Al₈As₇Sb (F4̄3m), iron replacing aluminum (FeAl), ordered alloy, 16e site, 3 As + 1 Sb neighbours at a mean 2.49 Å by HSE06 hybrid DFT (remark: this method missed its lab check on levels) → zero phonon line (electron capture at charge 0) 0.88 eV, relaxation energy (electron capture at charge 0) 0.10 eV, emission peak if radiative (electron capture at charge 0) 0.79 eV, emission width at 300 K (electron capture at charge 0) 0.17 eV
Al₇BN₈ (Cm), manganese replacing boron (MnB), alloy with an ordered atomic arrangement by r²SCAN with HSE06 band edges (remark: this method missed its lab check on levels) → zero phonon line (electron capture at charge 0) 2.78 eV, relaxation energy (electron capture at charge 0) 0.76 eV, mean phonon energy (electron capture at charge 0) 85 meV, lower bound on the Huang Rhys factor (electron capture at charge 0) 8.9, classical barrier to nonradiative capture (electron capture at charge 0) 1.35 eV, emission width at 300 K (electron capture at charge 0) 0.62 eV
Zn2SnO4 (P4122), Pd on Zn's site, on the 4a site with 6 O neighbours at a mean 2.13 Å by DD-RSH-CAM → zero phonon line (hole capture at charge +1) 2.43 eV, relaxation energy (hole capture at charge +1) 1.41 eV, mean phonon energy (hole capture at charge +1) 55 meV, lower bound on the Huang Rhys factor (hole capture at charge +1) 25.5, classical barrier to nonradiative capture (hole capture at charge +1) 0.18 eV, emission peak if radiative (hole capture at charge +1) 1.01 eV
Al₃N₄Y (Cm), beryllium replacing aluminum (BeAl), chemically ordered alloy, 2a site, 4 N neighbors, mean bond length 1.92 Å by r²SCAN with HSE06 band edges (remark: this method missed its lab check on levels) → zero phonon line (electron capture at charge 0) 2.46 eV, relaxation energy (electron capture at charge 0) 0.69 eV, mean phonon energy (electron capture at charge 0) 56 meV, classical barrier to nonradiative capture (electron capture at charge 0) 1.13 eV, emission width at 300 K (electron capture at charge 0) 0.52 eV
AlSb, vanadium replacing aluminum by HSE06 hybrid DFT (remark: this method missed its lab check on levels) → zero phonon line (hole capture at charge -1) 0.95 eV, relaxation energy (hole capture at charge -1) 0.16 eV, mean phonon energy (hole capture at charge -1) 26 meV, lower bound on the Huang Rhys factor (hole capture at charge -1) 6.2, classical barrier to nonradiative capture (hole capture at charge -1) 0.97 eV, emission peak if radiative (hole capture at charge -1) 0.79 eV
Al₇N₈Sc (Cm), palladium at an interstitial site (Pdᵢ), alloy with an ordered atomic arrangement by r²SCAN with HSE06 band edges (remark: a lower state may be missing; not converged with the cell's size) → zero phonon line (electron capture at charge +1) 3.49 eV, relaxation energy (electron capture at charge +1) 0.72 eV, mean phonon energy (electron capture at charge +1) 69 meV, classical barrier to nonradiative capture (electron capture at charge +1) 2.69 eV, emission width at 300 K (electron capture at charge +1) 0.56 eV
c-BN, niobium replacing boron (NbB) by r²SCAN with HSE06 band edges → zero phonon line (hole capture at charge 0) 3.53 eV, relaxation energy (hole capture at charge 0) 0.45 eV, mean phonon energy (hole capture at charge 0) 130 meV, lower bound on the Huang Rhys factor (hole capture at charge 0) 3.4, classical barrier to nonradiative capture (hole capture at charge 0) 5.28 eV, emission width at 300 K (hole capture at charge 0) 0.57 eV
2H-MoTe2 (P63/mmc), interstitial Al by DD-RSH-CAM (remark: a lower state may be missing; may be too deep; this method missed its lab check on levels) → zero phonon line (electron capture at charge 0) 0.72 eV, relaxation energy (electron capture at charge 0) 0.04 eV, emission peak if radiative (electron capture at charge 0) 0.68 eV, emission width at 300 K (electron capture at charge 0) 0.11 eV
Ga7AlAs8 (F-43m), Zr on Al's site, an ordered alloy by DD-RSH-CAM (remark: this method missed its lab check on levels) → zero phonon line (hole capture at charge 0) 1.15 eV, relaxation energy (hole capture at charge 0) 0.09 eV, emission peak if radiative (hole capture at charge 0) 1.07 eV, emission width at 300 K (hole capture at charge 0) 0.16 eV
rhombohedral BaO₃Ti, manganese replacing titanium (MnTi) by HSE06 hybrid DFT (remark: this method missed its lab check on levels) → zero phonon line (hole capture at charge -2) 2.19 eV, relaxation energy (hole capture at charge -2) 1.25 eV, mean phonon energy (hole capture at charge -2) 66 meV, lower bound on the Huang Rhys factor (hole capture at charge -2) 18.8, classical barrier to nonradiative capture (hole capture at charge -2) 0.18 eV, emission peak if radiative (hole capture at charge -2) 0.94 eV
WO3 (P21/c), Rh on W's site by DD-RSH-CAM (remark: a charge may not be stable) → zero phonon line (hole capture at charge -1) 1.94 eV, relaxation energy (hole capture at charge -1) 1.29 eV, mean phonon energy (hole capture at charge -1) 40 meV, lower bound on the Huang Rhys factor (hole capture at charge -1) 32.5, classical barrier to nonradiative capture (hole capture at charge -1) 0.08 eV
BiSbTe₃ (P2/m), iron replacing bismuth (FeBi), alloy with an ordered atomic arrangement by r²SCAN+rVV10 with HSE06 band edges (remark: an unsure finite-size correction; this method missed its lab check on levels) → zero phonon line (electron capture at charge 0) 0.43 eV, relaxation energy (electron capture at charge 0) 0.11 eV, emission width at 300 K (electron capture at charge 0) 0.18 eV
CdMg₃Te₄ (P4̄3m), titanium at an interstitial site (Tiᵢ), alloy with an ordered atomic arrangement by r²SCAN+rVV10 with HSE06 band edges (remark: a lower state may be missing) → zero phonon line (electron capture at charge +2) 1.48 eV, relaxation energy (electron capture at charge +2) 0.23 eV, mean phonon energy (electron capture at charge +2) 25 meV, lower bound on the Huang Rhys factor (electron capture at charge +2) 9.2, classical barrier to nonradiative capture (electron capture at charge +2) 1.71 eV, emission width at 300 K (electron capture at charge +2) 0.27 eV
B-Nb₂O₅ (C2/c), gold replacing niobium (AuNb) by r²SCAN with HSE06 band edges → zero phonon line (hole capture at charge -2) 2.23 eV, relaxation energy (hole capture at charge -2) 0.86 eV, mean phonon energy (hole capture at charge -2) 64 meV, lower bound on the Huang Rhys factor (hole capture at charge -2) 13.4, classical barrier to nonradiative capture (hole capture at charge -2) 0.54 eV, emission width at 300 K (hole capture at charge -2) 0.60 eV
O₆Pb₂TiZr (R3m), silver replacing zirconium (AgZr) by DD-RSH-CAM → zero phonon line (electron capture at charge -2) 3.35 eV, relaxation energy (electron capture at charge -2) 1.38 eV, mean phonon energy (electron capture at charge -2) 63 meV, classical barrier to nonradiative capture (electron capture at charge -2) 0.70 eV, emission peak if radiative (electron capture at charge -2) 1.97 eV, emission width at 300 K (electron capture at charge -2) 0.76 eV
rhombohedral Bi₂Te₃, ruthenium at an interstitial site (Ruᵢ) by r²SCAN+rVV10 with HSE06 band edges (remark: a lower state may be missing; a charge may not be stable; this method missed its lab check on levels) → zero phonon line (hole capture at charge +1) 0.54 eV, relaxation energy (hole capture at charge +1) 0.08 eV, emission width at 300 K (hole capture at charge +1) 0.15 eV